Computed values

rhombohedral NiAgAl<sub>2</sub> (space group No. 160), +1.5% (0001) biaxial strain by DFT (PBE) => unit cell dimension a 2.896 angstrom, cell length c 25.41 angstrom, density 5.954 g/cm³, mean nearest-neighbour distance 2.598 angstrom, smallest first-neighbour distance of nickel 2.428 angstrom, longest Ni–X distance (X = first-shell neighbor) 2.428 angstrom
wurtzite silicon carbide, 15 GPa by GFN1-xTB (tight binding) => calculated bandgap 2.58 eV [expt.: SiC (2H, P63mc) at ambient pressure: band gap 3.2 eV]
monoclinic In<sub>2</sub>GaAl<sub>2</sub>Sb<sub>5</sub> (space group No. 8) by HSE06@PBE => calculated bandgap 0.72 eV
tetragonal HfZr<sub>3</sub>Se<sub>8</sub> (space group No. 115), 2 GPa by GFN1-xTB (tight binding) => atomic volume 23.4 Å3/atom
hexagonal LiCo<sub>6</sub>Bi<sub>4</sub> (space group No. 187) by DFT (PBEsol) (remark: doubtful) => atomic volume 17.1 Å3/atom
thortveitite-type In2Ge2O7 (space group C2/m), at 6 GPa by HSE06@PBE => calculated bandgap 3.99 eV [expt.: In2Ge2O7 (C2/m) at ambient pressure: band gap 4.43 eV]
cubic titanium carbide by LAK => calculated bandgap 0.00 eV
orthorhombic HfSnO<sub>4</sub> (space group No. 65), -1.5% (001) biaxial strain by DFT (LDA) => atomic volume 11.9 Å3/atom
VSiC2 (space group P63mc) by SevenNet-l3i5 (machine-learned potential) => bulk elastic modulus 234 GPa
tetragonal CdZn<sub>2</sub>O<sub>3</sub> (space group No. 119), +0.75% (001) biaxial strain by DFT (PBEsol) => atomic volume 13.2 Å3/atom
tetragonal Ba<sub>6</sub>SiGeO<sub>10</sub> (space group No. 121), -1% (110) biaxial strain by DFT (r2SCAN) (remark: doubtful) => conduction-band effective mass 1.80 m_0
WOS (space group Cmmm), +1% uniaxial strain along [100] by LAK => D(E) averaged from about 0.2 eV below to about 0.2 eV above E<sub>F</sub> 0.319 states/eV per atom